Simulation summary

Calculations on a Co_C center in 4H-SiC (4H polytype, quasi-cubic (k) C site, charge -1, Co relaxed off the site, like an interstitial beside a vacancy) with r2SCAN + T-matrix (remark: not checked against measurements; the defect's scattering is probably a little low; a charged defect's resonance can depend on the cell's size) yield a minimum resonant phonon-scattering frequency, sharp or broad, from the phase shifts δ(ω) of 5.3 THz.
With HSE06 (partly with r2SCAN force constants) + T-matrix, we obtain for a Sn_P center in zinc blende AlP (charge -1) (remark: not checked against measurements; the defect's scattering is probably a little low; a charged defect's resonance can depend on the cell's size) a minimum resonant phonon-scattering frequency, sharp or broad, from the phase shifts δ(ω) of 2.4 THz.